{"compound": "BaCs4Br6", "space_group": "R-3c", "method": "r²SCAN+rVV10", "volume [Å³ per atom]": 44}